1. Al4PtNi [Cmmm]: EAM (force field) (remark: doubtful: it relaxed to a cell whose proportions differ from the given one's by over 8%) shear modulus (VRH average) 46.16 GPa, Hill Young's modulus EH 124.3 GPa, Voigt-Reuss-Hill Poisson ratio ν_VRH 0.347, vL (polycrystal) 5.399 km/s, aggregate shear-wave velocity VS 2.614 km/s, θD from the mean sound velocity 356.1 K
2. Ag2Zn2AlInSe6 [P1]: GGA-PBEsol shear modulus (VRH average) 19.40 GPa, Hill Young's modulus EH 52.45 GPa, highest Gamma-point phonon wavenumber of the calculated cell 359.3 cm-1, enthalpy of mixing ΔH_mix from the Cm end members AgZnInSe3 and AgZnAlSe3 1.745 meV per atom, Voigt-Reuss-Hill Poisson ratio ν_VRH 0.352, vL (polycrystal) 3.951 km/s